First-principles data

compound	case	method	remark	⁷¹Ga quadrupolar coupling constant C_Q [MHz]
amorphous In-Ga mixed oxide with a molar In-to-Ga ratio of 1:5	Ga atom (bonded to 5 O; 3.06 Å from the defect) at interstitial H (charge -1; as a hydroxyl; nearest metals Ga at 2.2 Å, In at 2.6 Å, Ga at 2.8 Å, Ga at 2.8 Å and Ga at 3.1 Å)	LAK on r2SCAN geometries	such values missed their lab check; a learned potential made the glass; metals trap two of the electrons, and in HSE06 such forms are almost never as stable as charge +1; includes a lasting rearrangement of the glass	-14.2
amorphous Ga2O3 (a-Ga2O3)	Ga atom (bonded to 4 O; to 5 O without the defect; 2.38 Å from the defect) at an O vacancy (charge +2; the missing O was bonded to 3 Ga; nearest metals Ga at 1.9 Å, Ga at 2.4 Å, Ga at 2.7 Å, Ga at 3.0 Å and Ga at 3.2 Å)	HSE06 on r2SCAN geometries	such values missed their lab check; a learned potential made the glass	-14.4
amorphous In-Ga mixed oxide with a molar In-to-Ga ratio of 1:2	Ga atom (bonded to 4 O; 3.79 Å from the defect) at interstitial H (charge -1; as H on metal; nearest metals In at 1.8 Å, Ga at 2.3 Å, Ga at 2.5 Å, In at 3.0 Å and In at 3.1 Å)	HSE06 on r2SCAN geometries	such values missed their lab check; a learned potential made the glass; usually not the lowest form at this charge	-16.6
amorphous Ga-Zn oxide (Ga:Zn = 2:1)	Ga atom (bonded to 5 O; 3.17 Å from the defect) at interstitial H (charge -1; as H on metal; nearest metals Ga at 1.5 Å, Zn at 2.2 Å, Ga at 2.7 Å, Ga at 3.2 Å and Zn at 3.7 Å)	LAK on r2SCAN geometries	such values missed their lab check; a learned potential made the glass; usually not the lowest form at this charge	-14.6
amorphous Ga-Zn mixed oxide with a molar Ga-to-Zn ratio of 5:1	Ga atom (bonded to 4 O; 3.51 Å from the defect) at an O vacancy with one H 2.2 Å away (charge -1; as H on metal; the missing O was bonded to 2 Ga and 1 Zn; the metals nearest to the vacant site are Ga at 1.4 Å, Ga at 1.6 Å, Zn at 2.4 Å, Ga at 2.7 Å and Zn at 3.1 Å)	HSE06 on r2SCAN geometries	such values missed their lab check; a learned potential made the glass; metals trap two of the electrons	18.8